Calculated properties

θ-aluminium oxide [C2/m, monoclinic], substitutional nitrogen impurity at the oxygen site neighboring a substitutional nitrogen impurity at the oxygen site, charge -1, spin 1/2, on the O site with 3 Al at a mean 1.79 Å and the O site with 3 Al at a mean 1.79 Å, about C2h symmetry, nucleus: O with 3 Al at 1.78 to 1.87 Å, 2.92 Å from the atom with the most spin, mean of 4 alike by PBEsol on HSE06 geometries (remark: this charge is never the stable one) → isotropic ¹⁷O hyperfine constant A_iso -2.47 MHz, ¹⁷O dipolar hyperfine coupling T (A∥ = a_iso + 2T) -1.28 MHz, ¹⁷O nuclear quadrupole coupling e²Qq/h 2.77 MHz, net spin within the atom's Voronoi cell 0.007 electrons